Simulation summary

At the r²SCAN level, F trapped at a vacancy of Ti in TiAlN2 (space group I41/amd) (F next to 2 Ti and 5 N and 1 Al, one Al atom moved from its own site to a site of Ti) shows a lowest of the three local vibrational mode energies of F (host atoms fixed) of 37 meV, a second-lowest of the three local vibrational mode energies of F (host atoms fixed) of 53 meV and a highest F vibrational frequency ħω in the rigid-lattice approximation of 64 meV. At the r²SCAN level, fluorine trapped by the aluminum vacancy in platinum dialuminide (space group Fm-3m) (F adjacent to 2 Al, after one Pt hops from its regular site into the Al vacancy) shows a lowest of the three local vibrational mode energies of F (host atoms fixed) of 16 meV, a second-lowest of the three local vibrational mode energies of F (host atoms fixed) of 39 meV and a highest F vibrational frequency ħω in the rigid-lattice approximation of 47 meV.